ThTiGeO6 [Cm, #8] by r2SCAN+rVV10 -> magnetic moment 0.00 μB/atom
RbZn4SbP2 [R-3m] by r2SCAN -> magnetic moment 0.00 μB/atom
Ta6NbAl [R-3m] by r2SCAN -> magnetic moment 0.00 μB/atom
Tl2WMoO8 [P3, #143] by r2SCAN+rVV10 -> magnetic moment 0.00 μB/atom
NaIO3 [Pnma, #62] by r2SCAN -> magnetic moment 0.00 μB/atom
A15 Mo3Ir by PBEsol -> magnetic moment 0.00 μB/atom
NaGe2N3 [Cmc21] by r2SCAN -> magnetic moment 0.00 μB/atom
La3ThO4F5 [P-43m, #215] by r2SCAN -> magnetic moment 0.00 μB/atom
LaI2 [I4/mmm, #139] by r2SCAN+rVV10 -> magnetic moment 0.00 μB/atom
KNa2Bi3F12 [P3, #143] by r2SCAN -> magnetic moment 0.00 μB/atom
LiHo2Al [Fm-3m, #225] by r2SCAN (remark: 4f moments left out) -> magnetic moment 0.00 μB/atom
Na2TiOBr4 [Imm2, #44] by rev-vdW-DF2 -> magnetic moment 0.00 μB/atom